[LDA+U] Li2UBr6 in P-31c (remark: not the ground state): magnetic moment per atom = 0.22 μB/atom
[DFT-PBEsol] Mn6Co5Ga in Cmmm, (010) surface, 6.0 Å film: magnetic moment per atom = 1.91 μB/atom
[DFT (LDA)] FeRuPd2Ni4B4 in No. 38: magnetic moment per atom = 0.20 μB/atom
[DFT-r2SCAN] LaCoAs2 in No. 129: magnetic moment per atom = 0.19 μB/atom
[DFT-PBEsol] MnRuNiGa in No. 216: magnetic moment per atom = 1.00 μB/atom
[DFT-PBEsol] Co3PdNi in No. 160: magnetic moment per atom = 1.21 μB/atom
[LDA (VWN)] Tm, (001) film, about 8 Å thick, with Zr for the outermost Tm (remark: doubtful: the run may have ended in a false, metastable or unconverged electronic or spin state): magnetic moment per atom = 0.00 μB/atom
[DFT-HSE06] La3MnGaS7 in P63 (remark: not the ground state): magnetic moment per atom = 0.42 μB/atom
[r2SCAN+D3(BJ)] VPtS2Se2 in No. 12, sheet, 2 layers: magnetic moment per atom = 0.19 μB/atom
[LDA+SOC] Ir4Co, (0001) film, about 11 Å thick ({111} on the underlying cubic axes), with Pt for the outermost Ir: magnetic moment per atom = 0.24 μB/atom
[DFT-HSE06] SrCuCrAs2 (100) surface in No. 119, 6.0 Å film: magnetic moment per atom = 0.60 μB/atom
[DFT-HSE06] LaMnSbO6 (11-20) surface in No. 149, 7.7 Å film: magnetic moment per atom = 0.33 μB/atom